Calculated properties

Calculations on the (02-21) facet of manganese indium tin sulfide (MnIn$_{4}$SnS$_{8}$) (R3m) (S (out of 3 S) termination above S, In, 2 In (out of In$_{2}$Sn) and S) with r²SCAN yield a WF of 5.48 eV.